DFT results

Within PBEsol, InGaTe₃ (Cc) is found to have a mass per unit volume of 5.75 g/cm3 and a formation energy with respect to competing phases of 3 meV atom⁻¹. Within r²SCAN, LiCuIn2Te4 (I-4) is found to have a mass per unit volume of 5.31 g/cm3, a formation energy with respect to competing phases of 6 meV atom⁻¹ and a crystal binding energy relative to isolated atoms of 2.99 eV per atom. Nb₂CuAl₃ (R3̄m) was studied in r2SCAN+rVV10, where its mass per unit volume equals 6.10 g/cm3, its formation energy with respect to competing phases equals -76 meV atom⁻¹, its crystal binding energy relative to isolated atoms equals 5.30 eV per atom and its electronic DOS g(E_F) equals 0.10 per eV per atom. CrRh₃ (Pm3̄m) was studied in r²SCAN, where its mass per unit volume equals 11.05 g/cm3, its formation energy with respect to competing phases equals -27 meV atom⁻¹, its crystal binding energy relative to isolated atoms equals 5.11 eV per atom and its electronic DOS g(E_F) equals 0.95 per eV per atom. Experimentally, Ba2GeS4 (Pnma) has a density of 4.15 g/cm³ (orthorhombic). Ba2GeS4 (Pnma) was studied in r²SCAN, where its mass per unit volume equals 4.10 g/cm3, its formation energy with respect to competing phases equals 18 meV atom⁻¹ and its crystal binding energy relative to isolated atoms equals 4.52 eV per atom. Cd2Ge3O8 (C2/m) was studied in r²SCAN, where its mass per unit volume equals 6.41 g/cm3, its formation energy with respect to competing phases equals -4 meV atom⁻¹ and its crystal binding energy relative to isolated atoms equals 4.50 eV per atom. Within r2SCAN+rVV10, LaSeS (P2₁/c) is found to have a mass per unit volume of 5.70 g/cm3, a formation energy with respect to competing phases of -17 meV atom⁻¹, a crystal binding energy relative to isolated atoms of 5.47 eV per atom and an electronic DOS g(E_F) of 0.02 per eV per atom. Within r²SCAN, Fe₃Ni₁₂Rh (P4/mmm) is found to have a mass per unit volume of 9.20 g/cm3, a formation energy with respect to competing phases of 15 meV atom⁻¹, a crystal binding energy relative to isolated atoms of 4.77 eV per atom and an electronic DOS g(E_F) of 0.80 per eV per atom. Experimentally, ZnS (phase not stated) has a density of 4.102 g/cm³. Experimentally, ZnS (zinc blende, F-43m) has a cohesive energy of 609 kJ/mol. Within r²SCAN, 4H-zinc(II) sulfide (P6₃mc) is found to have a mass per unit volume of 4.13 g/cm3, a formation energy with respect to competing phases of -598 meV atom⁻¹ and a crystal binding energy relative to isolated atoms of 3.19 eV per atom. When MgAl2O4 (Fd-3m) is measured, the cohesive energy is 6.101 eV per atom. When MgAl2O4 (spinel) is measured, the density is 3.6 g/cm³ (polycrystal, true density of electrofused product, pores excluded). Within r²SCAN, calcium ferrite-type MgAl2O4 (Pnma) is found to have a mass per unit volume of 3.95 g/cm3, a formation energy with respect to competing phases of 90 meV atom⁻¹ and a crystal binding energy relative to isolated atoms of 6.06 eV per atom. VCrB4 (P6/mmm) was studied in r²SCAN, where its mass per unit volume equals 5.15 g/cm3, its formation energy with respect to competing phases equals 0 meV atom⁻¹, its crystal binding energy relative to isolated atoms equals 6.05 eV per atom and its electronic DOS g(E_F) equals 0.32 per eV per atom. Sm₂InTe (Cmcm) was studied in r²SCAN, where its mass per unit volume equals 7.46 g/cm3, its formation energy with respect to competing phases equals -18 meV atom⁻¹ and its electronic DOS g(E_F) equals 0.48 per eV per atom. NiIrSi (Pnma) was studied in LDA, where its mass per unit volume equals 13.06 g/cm3, its formation energy with respect to competing phases equals 22 meV atom⁻¹ and its electronic DOS g(E_F) equals 0.68 per eV per atom. Measurements on Mn3Al2Ge3O12 (Ia-3d) find a density of 4.984 g/cm³ (garnet, X-ray density). Within r2SCAN+U, Mn3Al2Ge3O12 (Ia-3d) is found to have a mass per unit volume of 4.96 g/cm3 and a formation energy with respect to competing phases of -13 meV atom⁻¹. Within r²SCAN, Mo₃B (Cmcm) is found to have a mass per unit volume of 9.43 g/cm3, a formation energy with respect to competing phases of 75 meV atom⁻¹, a crystal binding energy relative to isolated atoms of 5.94 eV per atom and an electronic DOS g(E_F) of 0.62 per eV per atom. In experiments on Bi2Ge3Te6 (R3m), the density is 7.15 g/cm³ (directly measured density). Within vdW-DF-cx, Bi2Ge3Te6 (R3m) is found to have a mass per unit volume of 7.12 g/cm3, a formation energy with respect to competing phases of 30 meV atom⁻¹ and an electronic DOS g(E_F) of 0.14 per eV per atom.